Simulation summary

1. gas-phase reaction [Y(NHtBu)3]2 → 2 Y(NHtBu)3: a collision-limit estimate on r²SCAN-D4//PBE0-D3(BJ) (remark: not checked against measurements) log10 of the upper limit to the high-pressure-limit rate constant (s⁻¹) at 200 °C -6.9, log10 of the upper limit to the high-pressure-limit rate constant (s⁻¹) at 300 °C -2.2, log10 of the upper limit to the high-pressure-limit rate constant (s⁻¹) at 400 °C 1.1
2. gaseous TiCp(NMe2), name: (cyclopentadienyl)(dimethylamido)titanium: ωB97X-D3(BJ) charge on the Ti atom from Hirshfeld population analysis (HPA) 0.30 e, cyclopentadienyl Hirshfeld charge q(Cp) -0.12 e, dimethylamido ligand charge (Hirshfeld) -0.18 e, Hirshfeld spin population on the Ti atom 1.77, Hirshfeld spin on Cp 0.16, Hirshfeld spin population of the NMe2 group 0.07
3. Mo vacancy near the interface of h-BN on monolayer MoS2, 3.1 Å into the monolayer MoS2 from interface 2, at a site bonded to 6 S, Fermi level at the VBM of monolayer MoS2, against bcc Mo: HSE06+D3(BJ) (remark: one site in one model; the carrier is trapped on other atoms nearby; not converged with the cell's size; a hybrid's energy for a metal is a doubtful reference; not checked against measurements) defect formation energy in charge state +1 7.83 eV, defect formation energy in charge state -3 13.04 eV
4. non-crystalline HfO<sub>2</sub> with 6.7 surface OH groups per square nanometer, reaction O-H* + WF6 → O-WF5* + HF, 1.19 nm² surface unit cell: r²SCAN+rVV10 (remark: not checked against measurements; one patch of a glass that a learned potential made) energy change of reaction from isolated reactants to adsorbed products -1.68 eV, E(separated products) − E(separated reactants) -0.92 eV, energy cost of desorbing the volatile by-product 0.76 eV